BN (F-43m), C on B's site next to Mg on B's site, charge +1, spin 1/2, about Cs symmetry, nucleus: B with 4 N at 1.53 to 1.57 Å, 1.53 Å from the atom with the most spin, mean of 2 alike; HSE06; CQ(¹¹B): 0.41 MHz; EFG asymmetry parameter η: 0.50; net unpaired spin inside the atomic Voronoi polyhedron: -0.004 electrons; l = 0 projected spin population in the atom's PAW sphere: -0.004 electrons; p-orbital spin population in the atom's PAW sphere: -0.007 electrons
SiH3SiH2SiH2 on Mo3Si(110) with Si termination and an I precoverage of 5.9 per nm², 1.35 nm² cell; rev-vdW-DF2; d_min(Si_ads-Si_surf): 2.35 Å; d_min(Si–Mo), adsorbate Si to surface Mo: 2.81 Å; d_min(H–Mo), adsorbate H to surface Mo: 1.90 Å; longest Si-H bond length in the adsorbate: 1.61 Å; largest Si-Si bond length inside the adsorbate: 2.36 Å